[transition-state theory on optB88-vdW//r2SCAN+rVV10] OH/4H-SiC(0001) (one OH on every first-layer Si), reaction O-H* + RuCp2 → O-Ru(C5H5)* + CpH (RuCp2 = bis(cyclopentadienyl)ruthenium), surface cell area 0.98 nm², p = 10 Pa (remark: r2SCAN+rVV10 missed its lab check on sticking probabilities; a lower path may exist; on the hexagonally stacked one of this polytype's two terraces): log10 of the site-normalized net reaction rate in s⁻¹ at 150 °C, with competing channels neglected = -25.3, log10 of the site-normalized net reaction rate in s⁻¹ at 250 °C, with competing channels neglected = -20.4, log10 of the site-normalized net reaction rate in s⁻¹ at 350 °C, with competing channels neglected = -17.1, log10 of the site-normalized net reaction rate in s⁻¹ at 450 °C, with competing channels neglected = -14.7
[transition-state theory on rev-vdW-DF2//r2SCAN+rVV10] bare Ru(0001) slab, reaction [C4H9Si]H* + Hf(NMe2)4 → [C4H9Si]Hf(NMe2)3* + HNMe2 (Hf(NMe2)4 = tetrakis(dimethylamido)hafnium) at a full inhibitor layer of butylsilane (bound by SiH3(nBu) → SiC4H10* + H2; 6.3 per nm²), less one molecule per cell,, surface cell area 1.57 nm², p = 10 Pa (remark: not checked against measurements; from a constrained structure, not a true saddle; the final products' energy is unknown; the reference layer relaxed to a lower form; with estimated vibrations): log10 of the site-normalized net reaction rate in s⁻¹ at 150 °C, with competing channels neglected = -97.7, log10 of the site-normalized net reaction rate in s⁻¹ at 250 °C, with competing channels neglected = -80.3, log10 of the site-normalized net reaction rate in s⁻¹ at 350 °C, with competing channels neglected = -68.4
[transition-state theory on r2SCAN+rVV10] bare Cu(111) slab, reaction Ru(EtCp)2 → Ru(EtCp)* + EtCp* (Ru(EtCp)2 = bis(ethylcyclopentadienyl)ruthenium) at a full inhibitor layer of octylphosphonic acid (bound by OctPO3H2 → PC8H18O3* + ½ H2; 5.4 per nm²), surface cell area 1.48 nm², p = 10 Pa (remark: not checked against measurements; a surface atom is drawn up, over an unknown barrier; from a constrained structure, not a true saddle; the final products' energy is unknown; the inhibitors move aside, over an unknown barrier; with estimated vibrations): log10 of the site-normalized net reaction rate in s⁻¹ at 150 °C, with competing channels neglected = -100.2, log10 of the site-normalized net reaction rate in s⁻¹ at 250 °C, with competing channels neglected = -81.2, log10 of the site-normalized net reaction rate in s⁻¹ at 350 °C, with competing channels neglected = -68.2
[transition-state theory on HSE06-D3(BJ)//r2SCAN+rVV10] a-HfO2 with an OH site density of 6.7 sites/nm², reaction O-[C6H15Si]* + Hf(NMe2)4 → O-Hf(NMe2)3* + [C6H15Si]NMe2 (Hf(NMe2)4 = tetrakis(dimethylamido)hafnium) at a full inhibitor layer of butyl(dimethylamino)dimethylsilane (bound by SiMe2(nBu)(NMe2) + H* → SiC6H15* + C2H7N; 2.5 per nm²), less one molecule per cell,, surface cell area 1.19 nm², p = 10 Pa (remark: not checked against measurements; from a constrained structure, not a true saddle; one patch of a glass that a learned potential made; other bonds change too; with estimated vibrations): log10 of the site-normalized net reaction rate in s⁻¹ at 150 °C, with competing channels neglected = -22.1, log10 of the site-normalized net reaction rate in s⁻¹ at 250 °C, with competing channels neglected = -19.2, log10 of the site-normalized net reaction rate in s⁻¹ at 350 °C, with competing channels neglected = -17.2
[transition-state theory on ωB97M-V//r2SCAN+rVV10] a-SiO2 with an OH site density of 4.1 sites/nm², reaction O-H* + Ru(tmm)(CO)3 → O-Ru(CO)3(tmm·H)* (Ru(tmm)(CO)3 = tricarbonyl(trimethylenemethane)ruthenium) at a full inhibitor layer of (dimethylamino)dimethyl(3,3,3-trifluoropropyl)silane (bound by SiMe2(C2H4CF3)(NMe2) + H* → SiC5H10F3* + C2H7N; 2.1 per nm²), less one molecule per cell,, surface cell area 1.45 nm², p = 10 Pa (remark: not checked against measurements; one patch of a glass that a learned potential made; the product can fall back, so it assumes a further step that takes 1 s; the slab has a lower form; with estimated vibrations): log10 of the site-normalized net reaction rate in s⁻¹ at 150 °C, with competing channels neglected = -9.5, log10 of the site-normalized net reaction rate in s⁻¹ at 250 °C, with competing channels neglected = -8.1, log10 of the site-normalized net reaction rate in s⁻¹ at 350 °C, with competing channels neglected = -8.5
[transition-state theory on rev-vdW-DF2//r2SCAN+rVV10] bare Ge(100), with buckled dimers (p(2×2)), reaction PH2(tBu) → PH2* + tBu* (PH2(tBu) = (tert-butyl)phosphine), 1.28 nm² cell, gas at 10 Pa (remark: this method missed its lab check on sticking probabilities; a higher saddle may lie on the way; a lower path may exist; a structure isn't fully relaxed; an approximate top, which may be no true saddle; the product may have a lower form; with estimated vibrations): log10 of the site-normalized net reaction rate in s⁻¹ at 150 °C, with competing channels neglected = -9.9, log10 of the site-normalized net reaction rate in s⁻¹ at 250 °C, with competing channels neglected = -7.3, log10 of the site-normalized net reaction rate in s⁻¹ at 350 °C, with competing channels neglected = -6.2, log10 of the site-normalized net reaction rate in s⁻¹ at 450 °C, with competing channels neglected = -5.3
[transition-state theory on rev-vdW-DF2//r2SCAN+rVV10] a-Si3N4 with 4.3 NH2/nm² and 4.3 NH/nm², reaction N-H* + HfCp(NMe2)3 → N-Hf(C5H5)(NMe2)2* + HNMe2 (HfCp(NMe2)3 = (cyclopentadienyl)tris(dimethylamido)hafnium) at a full inhibitor layer of octylphosphonic acid (bound by OctPO3H2 + NH2* → PC8H18O3* + NH3; 4.3 per nm²), surface cell area 1.16 nm², p = 10 Pa (remark: not checked against measurements; from a constrained structure, not a true saddle; its edge-sharing tetrahedra may be unusually reactive; one patch of a glass that a learned potential made; other bonds change too; the final products' energy is unknown; the slab has a lower form; with estimated vibrations): log10 of the site-normalized net reaction rate in s⁻¹ at 150 °C, with competing channels neglected = -174.8, log10 of the site-normalized net reaction rate in s⁻¹ at 250 °C, with competing channels neglected = -142.2, log10 of the site-normalized net reaction rate in s⁻¹ at 350 °C, with competing channels neglected = -120.1
[transition-state theory on r2SCAN+rVV10] bare W(110) slab, reaction [C4H9S]* + MoOF4 → F* + [C4H9S]MoOF3* at a full inhibitor layer of butanethiol (bound by BuSH → C4H9S* + ½ H2; 6.1 per nm²), surface cell area 1.48 nm², p = 10 Pa (remark: not checked against measurements; from a constrained structure, not a true saddle; the adsorbed precursor is ionized, so this holds only at about one per cell; the separated products may be too high; the top may be a constrained point on the way into the layer; with estimated vibrations): log10 of the site-normalized net reaction rate in s⁻¹ at 250 °C, with competing channels neglected = -7.9, log10 of the site-normalized net reaction rate in s⁻¹ at 400 °C, with competing channels neglected = -6.3, log10 of the site-normalized net reaction rate in s⁻¹ at 550 °C, with competing channels neglected = -5.3
[transition-state theory on optB88-vdW//r2SCAN+rVV10] bare Mo(110) slab, reaction [C6H17N2Si]* + Mo(PhEt)2 → [C6H17N2Si]Mo(PhEt)* + PhEt (Mo(PhEt)2 = bis(ethylbenzene)molybdenum) at a full inhibitor layer of bis(dimethylamino)dimethylsilane (bound by SiMe2(NMe2)2 → SiC6H17N2* + ½ H2; 2.0 per nm²), surface cell area 1.54 nm², p = 10 Pa (remark: not checked against measurements; a structure isn't fully relaxed; an unconfirmed saddle; with estimated vibrations): log10 of the site-normalized net reaction rate in s⁻¹ at 150 °C, with competing channels neglected = -23.0, log10 of the site-normalized net reaction rate in s⁻¹ at 250 °C, with competing channels neglected = -17.8, log10 of the site-normalized net reaction rate in s⁻¹ at 350 °C, with competing channels neglected = -14.3
[transition-state theory on ωB97M-V//r2SCAN+rVV10] amorphous WO3 with 4.1 OH per nm² (a model of tungsten's native oxide), carrying the product of O-H* + RuCpEt(CO)2 → O-Ru(C5H5)(CO)2* + C2H6, reaction Ru(C5H5)(CO)2* + H2 → RuH(C5H5)(CO)2* + H* (with that H on an atom that held the fragment, and then RuC7H6O2 leaves to the gas), 1.46 nm² cell, gas at 10 Pa (remark: not checked against measurements; an upper limit; one patch of a glass that a learned potential made; the precursor's own reaction is doubtful): log10 of the site-normalized net reaction rate in s⁻¹ at 150 °C, with competing channels neglected = -8.7, log10 of the site-normalized net reaction rate in s⁻¹ at 250 °C, with competing channels neglected = -6.3, log10 of the site-normalized net reaction rate in s⁻¹ at 350 °C, with competing channels neglected = -4.6, log10 of the site-normalized net reaction rate in s⁻¹ at 450 °C, with competing channels neglected = -3.4
[transition-state theory on optB88-vdW//r2SCAN+rVV10] clean (100) surface of TiN, reaction MoCl5 → MoCl4* + Cl* at a full inhibitor layer of methanesulfonic acid (bound by MeSO3H → CH3SO3* + ½ H2; 5.6 per nm²), surface cell area 1.78 nm², p = 10 Pa (remark: not checked against measurements; from a constrained structure, not a true saddle; the adsorbed precursor is ionized, so this holds only at about one per cell; the final products' energy is unknown; with estimated vibrations): log10 of the site-normalized net reaction rate in s⁻¹ at 250 °C, with competing channels neglected = -36.1, log10 of the site-normalized net reaction rate in s⁻¹ at 400 °C, with competing channels neglected = -28.6, log10 of the site-normalized net reaction rate in s⁻¹ at 550 °C, with competing channels neglected = -23.8
[transition-state theory on r2SCAN+rVV10] bare Pt(111) slab, reaction HfCp(NMe2)3 → Hf(C5H5)(NMe2)2* + NMe2* (HfCp(NMe2)3 = (cyclopentadienyl)tris(dimethylamido)hafnium), surface cell area 1.07 nm², p = 10 Pa (remark: this method missed its lab check on sticking probabilities; crowded by its periodic images; its electronic state is in doubt; other bonds change too; the product can fall back, so it assumes a further step that takes 1 s; the saddle covers only part of the step; the saddle may be that of another motion): log10 of the site-normalized net reaction rate in s⁻¹ at 150 °C, with competing channels neglected = 0.7, log10 of the site-normalized net reaction rate in s⁻¹ at 250 °C, with competing channels neglected = 0.7, log10 of the site-normalized net reaction rate in s⁻¹ at 350 °C, with competing channels neglected = 0.8, log10 of the site-normalized net reaction rate in s⁻¹ at 450 °C, with competing channels neglected = 0.8
[transition-state theory on r2SCAN+rVV10] amorphous MoO3 with 4.1 OH per nm² (a model of molybdenum's native oxide), carrying the product of Ru(PhEt)(Et-chd) → Ru(PhEt)* + Et-chd, reaction Ru(PhEt)* + H2 → RuH(PhEt·H)*, surface cell area 1.46 nm², p = 10 Pa (remark: not checked against measurements; a lower path may exist; a structure isn't fully relaxed; an approximate top, which may be no true saddle; includes a rearrangement of the surface; its electronic state is in doubt; one patch of a glass that a learned potential made; the precursor's own reaction is doubtful; the product can fall back, so it assumes a further step that takes 1 s; with estimated vibrations): log10 of the site-normalized net reaction rate in s⁻¹ at 150 °C, with competing channels neglected = -11.1, log10 of the site-normalized net reaction rate in s⁻¹ at 250 °C, with competing channels neglected = -11.0, log10 of the site-normalized net reaction rate in s⁻¹ at 350 °C, with competing channels neglected = -10.9, log10 of the site-normalized net reaction rate in s⁻¹ at 450 °C, with competing channels neglected = -10.9
[transition-state theory on r2SCAN+rVV10] clean CoSi2(111) terminated by a Si-Co-Si trilayer, reaction [C4H9S]* + Hf(NMe2)4 → NMe2* + [C4H9S]Hf(NMe2)3 (Hf(NMe2)4 = tetrakis(dimethylamido)hafnium) at a full inhibitor layer of butanethiol (bound by BuSH → C4H9S* + H*; 3.6 per nm²), surface cell area 1.10 nm², p = 10 Pa (remark: not checked against measurements; a higher saddle may lie on the way; from a constrained structure, not a true saddle; the true top may be higher; with estimated vibrations): log10 of the site-normalized net reaction rate in s⁻¹ at 150 °C, with competing channels neglected = -41.2, log10 of the site-normalized net reaction rate in s⁻¹ at 250 °C, with competing channels neglected = -34.8, log10 of the site-normalized net reaction rate in s⁻¹ at 350 °C, with competing channels neglected = -30.5
[transition-state theory on optB88-vdW//r2SCAN+rVV10] hexagonal-phase La2O3(0001) hydroxylated to 10.0 OH groups/nm², reaction MoO2Cl2 → MoO2Cl* + Cl* at a full inhibitor layer of butanethiol (bound by BuSH + OH* → C4H9S* + H2O; 5.8 per nm²), surface cell area 1.20 nm², p = 10 Pa (remark: not checked against measurements; from a constrained structure, not a true saddle; includes a rearrangement of the surface; other bonds change too; the product can fall back, so it assumes a further step that takes 1 s; the slab has a lower form; the surface has many forms, and lower ones may exist; with estimated vibrations): log10 of the site-normalized net reaction rate in s⁻¹ at 250 °C, with competing channels neglected = -24.6, log10 of the site-normalized net reaction rate in s⁻¹ at 400 °C, with competing channels neglected = -22.4, log10 of the site-normalized net reaction rate in s⁻¹ at 550 °C, with competing channels neglected = -20.9
[transition-state theory on rev-vdW-DF2//r2SCAN+rVV10] model of the native oxide film on cobalt, wurtzite CoO(0001) with bridging OH at a surface density of 5.7 nm⁻², reaction [C6H6N]* + MoO2Cl2 → Cl* + [C6H6N]MoO2Cl at a full inhibitor layer of aniline (bound by aniline + OH* → C6H6N* + H2O; 3.6 per nm²), less one molecule per cell,, surface cell area 1.40 nm², p = 10 Pa (remark: not checked against measurements; an unconfirmed saddle; other bonds change too; this method nearly closes the oxide's gap; with estimated vibrations): log10 of the site-normalized net reaction rate in s⁻¹ at 250 °C, with competing channels neglected = 1.6, log10 of the site-normalized net reaction rate in s⁻¹ at 400 °C, with competing channels neglected = 4.1, log10 of the site-normalized net reaction rate in s⁻¹ at 550 °C, with competing channels neglected = 4.1
[transition-state theory on HSE06-D3(BJ)//r2SCAN+rVV10] Si(100)-(2×1) with one Si–NH2 and one Si–H per dimer and all Si–NH2 sites along the same edge of the row, reaction Si-H* + MoO2Cl2 → Si-(MoO2Cl2·H)*, surface cell area 1.18 nm², p = 10 Pa (remark: r2SCAN+rVV10 missed its lab check on sticking probabilities; an approximate top, which may be no true saddle; the product can fall back, so it assumes a further step that takes 1 s): log10 of the site-normalized net reaction rate in s⁻¹ at 150 °C, with competing channels neglected = 1.4, log10 of the site-normalized net reaction rate in s⁻¹ at 250 °C, with competing channels neglected = -0.7, log10 of the site-normalized net reaction rate in s⁻¹ at 350 °C, with competing channels neglected = -3.0, log10 of the site-normalized net reaction rate in s⁻¹ at 450 °C, with competing channels neglected = -4.6
[transition-state theory on rev-vdW-DF2//r2SCAN+rVV10] (0001) facet of wurtzite-type ZnO bearing 5.6 bridging hydroxyl (OH) groups per square nanometer, reaction Ru(EtCp)2 → Ru(EtCp)* + EtCp* (Ru(EtCp)2 = bis(ethylcyclopentadienyl)ruthenium) at a full inhibitor layer of butanethiol (bound by BuSH + OH* → C4H9S* + H2O; 5.5 per nm²), surface cell area 1.44 nm², p = 10 Pa (remark: not checked against measurements; from a constrained structure, not a true saddle; the final products' energy is unknown; the polar slab has an unscreened field; with estimated vibrations): log10 of the site-normalized net reaction rate in s⁻¹ at 150 °C, with competing channels neglected = -118.9, log10 of the site-normalized net reaction rate in s⁻¹ at 250 °C, with competing channels neglected = -96.3, log10 of the site-normalized net reaction rate in s⁻¹ at 350 °C, with competing channels neglected = -81.0
[transition-state theory on r2SCAN+rVV10] bare Rh(111), reaction SiMe3(NMe2) → C5H14NSi* + H* (by C-H scission; SiMe3(NMe2) = (dimethylamino)trimethylsilane), 0.99 nm² cell, gas at 10 Pa (remark: this method missed its lab check on sticking probabilities; assumes that the H is carried off; r2SCAN+rVV10's magnetism here may be an artefact; with estimated vibrations): log10 of the site-normalized net reaction rate in s⁻¹ at 150 °C, with competing channels neglected = 4.4, log10 of the site-normalized net reaction rate in s⁻¹ at 250 °C, with competing channels neglected = 4.3, log10 of the site-normalized net reaction rate in s⁻¹ at 350 °C, with competing channels neglected = 4.3, log10 of the site-normalized net reaction rate in s⁻¹ at 450 °C, with competing channels neglected = 4.3
[transition-state theory on rev-vdW-DF2//r2SCAN+rVV10] a-InGaZnO4 with an OH site density of 6.9 sites/nm², reaction O-H* + Ru(tmm)(CO)3 → O-Ru(CO)3(tmm·H)* (Ru(tmm)(CO)3 = tricarbonyl(trimethylenemethane)ruthenium) at a full inhibitor layer of aniline (bound by aniline + OH* → C6H6N* + H2O; 4.3 per nm²), less one molecule per cell,, surface cell area 1.16 nm², p = 10 Pa (remark: not checked against measurements; one patch of a glass that a learned potential made; other bonds change too; the product can fall back, so it assumes a further step that takes 1 s; the slab has a lower form; with estimated vibrations): log10 of the site-normalized net reaction rate in s⁻¹ at 150 °C, with competing channels neglected = -20.8, log10 of the site-normalized net reaction rate in s⁻¹ at 250 °C, with competing channels neglected = -19.4, log10 of the site-normalized net reaction rate in s⁻¹ at 350 °C, with competing channels neglected = -18.5
[transition-state theory on r2SCAN+rVV10] GaN(0001) with 3/4 ML OH and 1/4 ML H2O on the top-layer Ga atoms, reaction Mo(CO)6 → Mo(CO)5* + CO, surface cell area 1.05 nm², p = 10 Pa (remark: this method missed its lab check on sticking probabilities; the polar slab has an unscreened field; the slab has a lower form): log10 of the site-normalized net reaction rate in s⁻¹ at 150 °C, with competing channels neglected = -11.8, log10 of the site-normalized net reaction rate in s⁻¹ at 250 °C, with competing channels neglected = -9.6, log10 of the site-normalized net reaction rate in s⁻¹ at 350 °C, with competing channels neglected = -8.0, log10 of the site-normalized net reaction rate in s⁻¹ at 450 °C, with competing channels neglected = -6.9